DFT results

Formula  Space group  System  Functional  Result
Al1 N4 Sc2 Y1  R-3m  biaxially strained by +1.6% in the (10-10) plane, cell otherwise fixed  HSE06  theoretical lowest direct band-gap energy E_dir 2.326 eV; E_strained − E_unstrained 9.052 meV/atom; average in-plane stress (tensile positive) 7.730 GPa
O1 Rb6 Te2  Fm-3m  -  PBEsol  bulk modulus B 13 GPa